We ran SevenNet-0 (machine-learned potential) on a neutral Pt vacancy (V_{Pt}) in Pt₂Ru₃ [I4/mmm, #139] (Pt-rich environment, 25 atoms per supercell) and found that its defect formation energy is 1.2 eV.

We ran PET-OMAD-S (machine-learned potential) on a neutral Ta-on-Nb antisite (site 2 of 2) in Ta4Nb2TiC7 [Cm] (42-atom cell, from the pure elements) and found that its defect formation energy is -0.1 eV.

We ran DFT-PBEsol on a neutral Al antisite on the Ca site (Al_{Ca}) (next to 12 Al, 1 Ca and 3 Y) in Al₈YCa₃ [P3m1, #156] (36-atom supercell, elemental reference states) and found that its defect formation energy is 1.4 eV.

We ran r2SCAN+SOC on a neutral Ge-on-C antisite in Lu5Ge3C [P63/mcm] (36-atom cell, from the pure elements) (remark: doubtful: it includes the strain energy of another functional's geometry) and found that its defect formation energy is 0.3 eV.

When a neutral C antisite on the N site (C_{N}) (site 2 of 3) in Hf₆CN₅ [R3̄, #148] (48-atom supercell, elemental reference states) is calculated with DFT-r2SCAN, the defect formation energy is 1.9 eV.

When a neutral Ga-on-Al antisite in Ti3Ir2CuGaAl2 [Amm2] (27-atom cell, from the pure elements) is calculated with DFT (LDA) (remark: doubtful: it includes the strain energy of another functional's geometry), the defect formation energy is 0.1 eV.

We ran DFT-r2SCAN on a neutral Ti vacancy (V_{Ti}) in HfGa2-type Al₂Ti (Ti-rich environment, 24 atoms per supercell) and found that its defect formation energy is 2.3 eV.

We ran r2SCAN+SOC on the neutral Au self-interstitial (Auᵢ) in AgAuBaGe₂ [I4̄m2, #119] (25-atom supercell, elemental reference states) (remark: doubtful: it includes the strain energy of another functional's geometry) and found that its defect formation energy is 1.7 eV.

When a neutral H interstitial (Hᵢ) in CoZr₆Se₂ [P31m, #157] (27-atom supercell, elemental reference states) is calculated with mBEEF (remark: doubtful: it includes the strain energy of another functional's geometry), the defect formation energy is -0.2 eV.

We ran DFT-r2SCAN on a neutral W vacancy (V_{W}) in Al₂WTi₄C₃ [R3m, #160] (40-atom supercell, elemental reference states) and found that its defect formation energy is 2.7 eV.

We ran rev-vdW-DF2 on a neutral H interstitial (Hᵢ) in TaHfTiSe₆ [P3m1, #156] (36-atom supercell, elemental reference states) (remark: doubtful: it includes the strain energy of another functional's geometry) and found that its defect formation energy is 0.8 eV.

We ran DFT-HSE06 on a neutral O interstitial (Oᵢ) in La₄SbP₂Se [P2/m, #10] (32-atom supercell, elemental reference states) (remark: doubtful: it includes the strain energy of another functional's geometry) and found that its defect formation energy is -3.2 eV.

When a neutral V vacancy in HfVCo4 [F-43m] (24-atom cell, from the pure elements) is calculated with SevenNet-0 (machine-learned potential), the defect formation energy is 0.9 eV.

When a neutral Br vacancy (V_{Br}) in NaCs₂AsBr₆ [Fm3̄m, #225] (30-atom supercell, elemental reference states) is calculated with DFT-r2SCAN, the defect formation energy is 2.3 eV.

When a neutral Rh antisite on the Hf site (Rh_{Hf}) in RhHfP [P31m, #157] (27-atom supercell, elemental reference states) is calculated with PET-MAD-S 1.6 (machine-learned potential), the defect formation energy is 1.8 eV.

When a neutral Zn vacancy (V_{Zn}) in ZnMnLa₂N [P4/mmm, #123] (30-atom supercell, elemental reference states) is calculated with PET-OMat-S (machine-learned potential), the defect formation energy is 0.6 eV.

When a neutral O vacancy in NaLuPd6O8 [Pm-3] (32-atom cell, from the pure elements) is calculated with DFT-PBEsol, the defect formation energy is 3.0 eV.

When a neutral C vacancy (V_{C}) (next to 3 Nb and 1 Si) in NbSiC₂ [Pmn2₁, #31] (32-atom supercell, elemental reference states) is calculated with vdW-DF-C09 (remark: doubtful: it includes the strain energy of another functional's geometry), the defect formation energy is 0.9 eV.

When a neutral H interstitial (Hᵢ) in Be₄NaAs₃ [P4/mmm, #123] (64-atom supercell, elemental reference states) is calculated with BEEF-vdW (remark: doubtful: it includes the strain energy of another functional's geometry), the defect formation energy is 2.4 eV.

When a neutral Zn antisite on the Sn site (Zn_{Sn}) in SnZn₅La₂ [P2₁/m, #11] (32-atom supercell, elemental reference states) is calculated with DFT-r2SCAN, the defect formation energy is 1.3 eV.

When a neutral O vacancy (V_{O}) in α-NiK₃O₂ (24-atom supercell, elemental reference states) is calculated with r2SCAN+rVV10 (remark: doubtful: it includes the strain energy of another functional's geometry), the defect formation energy is 5.0 eV.

We ran DFT-PBEsol on a neutral Te vacancy in a sheet of RhTeBr (36-atom cell, from the pure elements) (remark: doubtful) and found that its defect formation energy is 3.4 eV.

We ran DFT-r2SCAN on a neutral H interstitial (Hᵢ) in Ni₂CoRb₂S₄ [Fmmm, #69] (36-atom supercell, elemental reference states) and found that its defect formation energy is 0.3 eV.

When a neutral O interstitial (Oᵢ) in ordered In₀.₄Al₀.₆N [I4̄m2, #119] (50-atom supercell, elemental reference states) is calculated with MACE-MPA-0 (machine-learned potential), the defect formation energy is 0.3 eV.

We ran DFT-HSE06 on the neutral Te self-interstitial (Teᵢ) in Bi₂Ba₂O₂Te₃ [C2/m, #12] (27-atom supercell, elemental reference states) (remark: doubtful: it includes the strain energy of another functional's geometry) and found that its defect formation energy is 2.0 eV.

When a neutral Li antisite on the Nb site (Li_{Nb}) in ferroelectric NbLiO₃ (40-atom supercell, elemental reference states) is calculated with DFT-HSE06 (remark: doubtful: it includes the strain energy of another functional's geometry), the defect formation energy is 13.2 eV.

We ran optPBE-vdW on a neutral Pt vacancy (V_{Pt}) (4-fold site) in AlZn₂Pt₄La [R3̄m, #166] (32-atom supercell, elemental reference states) (remark: doubtful: it includes the strain energy of another functional's geometry) and found that its defect formation energy is 1.1 eV.

We ran rMS-RPBEl on the neutral Ti self-interstitial (Tiᵢ) in Ti₄As₃ [I4̄3d, #220] (As-rich environment, 28 atoms per supercell) (remark: doubtful: it includes the strain energy of another functional's geometry) and found that its defect formation energy is 5.0 eV.

When a neutral Cu vacancy (V_{Cu}) in CuLi₂As [P3̄m1, #164] (32-atom supercell, elemental reference states) is calculated with DFT-PBEsol, the defect formation energy is 0.3 eV.

We ran DFT-PBEsol on the neutral As self-interstitial (Asᵢ) in Nb₂TaAsP₂ [Imm2, #44] (48-atom supercell, elemental reference states) and found that its defect formation energy is 4.1 eV.

We ran PET-OMAD-S (machine-learned potential) on a neutral N vacancy (Vac_{N}) in GaV₃N [Cmcm, #63] (30-atom supercell, elemental reference states) and found that its defect formation energy is 4.0 eV.

We ran MACE-MPA-0 (machine-learned potential) on a neutral Sc vacancy (V_{Sc}) in AgPtSc [P4/nmm, #129] (24-atom supercell, elemental reference states) and found that its defect formation energy is 3.9 eV.